Formula, Space group, System, Theory, Remark, Result
SrRhGe₃(100) surface, "I4mm, tetragonal", 4.4 Å slab, r²SCAN, -, density of electronic states g(E) within roughly 0.2 eV on either side of the Fermi level 0.614 states/eV per atom
CoCu₂Al, -, "(11-20)-oriented film, thickness: approx. 8 Å", LDA, -, density of electronic states g(E) within roughly 0.2 eV on either side of the Fermi level 0.755 states/eV per atom; spin polarization P close to the Fermi level -42.27 %; highest spin moment of any atom 1.299 μ_B
Ti₂V₂Mn(110) surface, "I4/mmm, tetragonal", 4.3 Å slab, r²SCAN, doubtful, density of electronic states g(E) within roughly 0.2 eV on either side of the Fermi level 0.989 states/eV per atom; spin polarization P close to the Fermi level -30.55 %; highest spin moment of any atom 3.377 μ_B
TaB₂(100) surface, "I4₁/amd, tetragonal", 6.4 Å slab, BEEF-vdW, -, density of electronic states g(E) within roughly 0.2 eV on either side of the Fermi level 0.211 states/eV per atom
Ti₅TaCo₆(010) surface, "Cmmm, orthorhombic", 6.3 Å slab, r2SCAN+rVV10, doubtful, density of electronic states g(E) within roughly 0.2 eV on either side of the Fermi level 0.652 states/eV per atom; spin polarization P close to the Fermi level 4.38 %; highest spin moment of any atom 1.398 μ_B
CoTi₂S₄(010) surface, "C2/m, monoclinic", 5.0 Å slab, r²SCAN, -, density of electronic states g(E) within roughly 0.2 eV on either side of the Fermi level 0.282 states/eV per atom; spin polarization P close to the Fermi level -22.12 %; highest spin moment of any atom 1.939 μ_B
In₂AsSb, "P4/nmm, tetragonal", -, r²SCAN, doubtful, density of electronic states g(E) within roughly 0.2 eV on either side of the Fermi level 0.311 states/eV per atom
BaAgF₆(11-20) surface, "R-3m, rhombohedral", 3.8 Å slab, BLYP, -, density of electronic states g(E) within roughly 0.2 eV on either side of the Fermi level 0.294 states/eV per atom
Nb₄Rh(0001) surface, "R-3m, rhombohedral", 13.8 Å slab, HSE06, -, density of electronic states g(E) within roughly 0.2 eV on either side of the Fermi level 0.606 states/eV per atom
Ta₃Mo₅, "I4/mmm, tetragonal", -, PBEsol, -, density of electronic states g(E) within roughly 0.2 eV on either side of the Fermi level 0.519 states/eV per atom; isotropic shear modulus μ (Hill approximation) 109.0 GPa; E_Hill 286.4 GPa; C11 390.4 GPa; C12 215.3 GPa; C13 161.9 GPa
Ti4GaC2Se, P-6m2, "(11-20) surface, 7.8 Å film", r2SCAN+D3(BJ)-ATM, -, density of electronic states g(E) within roughly 0.2 eV on either side of the Fermi level 0.625 states/eV per atom
LaScRhSi₂, "I-4m2, tetragonal", -, vdW-DF, -, density of electronic states g(E) within roughly 0.2 eV on either side of the Fermi level 0.509 states/eV per atom
Ni2CuAl, I4/mmm, "(100) surface, 5.6 Å film", mBEEF, -, density of electronic states g(E) within roughly 0.2 eV on either side of the Fermi level 0.415 states/eV per atom
Ta₄N₅(100) surface, "I4/m, tetragonal", 13.6 Å slab, PBEsol, -, density of electronic states g(E) within roughly 0.2 eV on either side of the Fermi level 0.299 states/eV per atom
CaSc₄Zn₅, "P4/mmm, tetragonal", -, BEEF-vdW, -, density of electronic states g(E) within roughly 0.2 eV on either side of the Fermi level 0.868 states/eV per atom
Ti₄MoBi, "C2/m, monoclinic", -, PBEsol, -, density of electronic states g(E) within roughly 0.2 eV on either side of the Fermi level 0.697 states/eV per atom
MgIr₂In(110) surface, "Fm-3m, cubic", 11.1 Å slab, r2SCAN+SOC, doubtful, density of electronic states g(E) within roughly 0.2 eV on either side of the Fermi level 0.561 states/eV per atom
Au₂GeBi₂, "P-1, triclinic", -, r²SCAN, -, density of electronic states g(E) within roughly 0.2 eV on either side of the Fermi level 0.420 states/eV per atom
TaMo10, C2/m, "(110) surface, 8.3 Å film", PBEsol, -, density of electronic states g(E) within roughly 0.2 eV on either side of the Fermi level 0.923 states/eV per atom
VTi₃C₃N(11-20) surface, "R3m, rhombohedral", 6.0 Å slab, r²SCAN, -, density of electronic states g(E) within roughly 0.2 eV on either side of the Fermi level 0.476 states/eV per atom
Heusler HfPd₂Sn(110) surface, -, 6.9 Å slab, optB88-vdW, -, density of electronic states g(E) within roughly 0.2 eV on either side of the Fermi level 0.774 states/eV per atom
RhIn₄(001) surface, "P4/mmm, tetragonal", 17.9 Å slab, r²SCAN, -, density of electronic states g(E) within roughly 0.2 eV on either side of the Fermi level 0.458 states/eV per atom
Co2Pd2Ni3, Imm2, -, r²SCAN, -, density of electronic states g(E) within roughly 0.2 eV on either side of the Fermi level 0.883 states/eV per atom; spin polarization P close to the Fermi level -70.74 %; highest spin moment of any atom 2.138 μ_B
Ta₂Pt₃S₂Se₈, "C2/m, monoclinic", "free-standing 2D crystal, 1-layer-thick film", r2SCAN+D3(BJ), -, density of electronic states g(E) within roughly 0.2 eV on either side of the Fermi level 0.228 states/eV per atom
IrRhNi₂Al₄(110) surface, "P4/mmm, tetragonal", 6.2 Å slab, PBEsol, doubtful, density of electronic states g(E) within roughly 0.2 eV on either side of the Fermi level 0.494 states/eV per atom
BaIr2PdGa4, R-3m, "(11-20) surface, 8.5 Å film", PBEsol, doubtful, density of electronic states g(E) within roughly 0.2 eV on either side of the Fermi level 0.511 states/eV per atom
Pt₂ZnGa₂, -, "(100)-oriented film, roughly 14 angstroms thick, using the ordered phase's crystallographic axes, outermost gallium atoms replaced by tin", HSE06, -, density of electronic states g(E) within roughly 0.2 eV on either side of the Fermi level 0.225 states/eV per atom
MgZrNi₂, "Fm-3m, cubic", -, HSE12s, -, density of electronic states g(E) within roughly 0.2 eV on either side of the Fermi level 0.537 states/eV per atom; mean Fermi speed 5.942 10⁵ m/s
Sc2NiAl4Ge2, I4/mmm, -, vdW-DF3-opt1, -, density of electronic states g(E) within roughly 0.2 eV on either side of the Fermi level 0.355 states/eV per atom
Fe2Pd3Ni, C2/m, "(100) surface, 11.8 Å film", HSE06, -, density of electronic states g(E) within roughly 0.2 eV on either side of the Fermi level 0.311 states/eV per atom; spin polarization P close to the Fermi level -44.37 %; highest spin moment of any atom 3.614 μ_B
Sr₃Ga₄(010) surface, "Immm, orthorhombic", 4.7 Å slab, r²SCAN, "doubtful: the average over energy may be far from the value at the Fermi level itself, and can even change the other way", density of electronic states g(E) within roughly 0.2 eV on either side of the Fermi level 0.331 states/eV per atom
TiTaSn, "I4/mmm, tetragonal", -, PBEsol, -, density of electronic states g(E) within roughly 0.2 eV on either side of the Fermi level 0.654 states/eV per atom